Simulation summary

According to PET-MAD-S 1.6 (machine-learned potential), ordered Cs0.5Rb0.5BaI3 (space group Pmn2_1) has a formation energy per atom of -2.12 eV/atom.

According to GGA-PBEsol, a phosphorus substitutional on sulfur (PS) (site 3 of 6) in Cd2HgS3 (space group P3m1) (sublattice concentration 1/18) has a ΔE_sub of 1.98 eV.

At the r²SCAN+rVV10 level, the (010) surface of PdAuSn8 (space group C222) (5.8 Å film) shows a γ_surf of 0.49 J/m2.

According to GGA-PBE, a (10-10) slab of LiC6 (space group P6/mmm) (11.2 Å thick film) has a DOS near E_F (about ±0.2 eV) of 0.283 states/eV per atom.

According to MACE-MPA-0 (machine-learned potential), Zr2ScRu3P3 (space group Amm2) has a volume of 15.3 Å³/atom.

According to GGA-PBE, a (100) slab of ScZr3Si4 (space group Imm2) (5.7 Å thick film) has a DOS near E_F (about ±0.2 eV) of 0.753 states/eV per atom.

According to GGA-PBEsol, a (0001) slab of Sc2O3 (space group R-3c) (4.7 Å thick film) has a γ_surf of 1.56 J/m2.

At the MACE-MPA-0 (machine-learned potential) level, a lithium substitutional on zinc (LiZn) in Cd2ZnTe3 (space group P3m1) (sublattice concentration 1/4) shows a ΔE_sub of -0.77 eV.